Computed values

formula	symmetry	system	functional	remark	result
ordered Sc0.5In0.5N	P4/mmm, no. 123	-	LDA	-	lowest optical phonon at the zone centre (negative if imaginary) 152.6 cm⁻¹
H4Li2Pt	I4/mmm, no. 139	point defect Cu(Pt), substituted fraction x = 1/4	PBEsol	-	substitution energy 2.42 eV
ScHfSi	P63/mmc	(11-20) surface, 4.7 Å film	PBEsol	-	surface energy 1.40 J/m2
orthorhombic PtSi	Pnma, no. 62	neutral point defect V(Pt), 32-atom host supercell	r2SCAN	-	density of states within about 0.4 eV of the Fermi level 0.229 states/eV per atom
fcc Ag	-	neutral point defect H(i), 27-atom host supercell	PBE+D3	doubtful: the k-mesh, or the interpolation on it, may be too coarse	density of states within about 0.4 eV of the Fermi level 0.253 states/eV per atom
KLiNb2Se4	P-3m1	(11-20) surface, 7.0 Å film	PBEsol	-	ionization energy 3.32 eV
TaNbTiVSe8	P-1	-	vdW-DF-C09	-	calculated band gap 0.00 eV
tetragonal PtS	-	neutral point defect V(Pt), biaxial ε_∥ = -1% on (001), 32 atoms/cell	PBEsol	-	net spin moment of the cell 0.075 μB; largest spin moment on one atom 0.006 μB